Computed values

Mg8Al3 (space group P-1) by r2SCAN -> aluminum 3p density of states at the Fermi energy per eV per aluminum atom 0.49
CoMn2Ti2S8 (space group C2/m) by r2SCAN -> cobalt 3d density of states at the Fermi energy per eV per cobalt atom 0.22, manganese 3d density of states at the Fermi energy per eV per manganese atom 0.37, titanium 3d density of states at the Fermi energy per eV per titanium atom 0.33, sulfur 3p density of states at the Fermi energy per eV per sulfur atom 0.18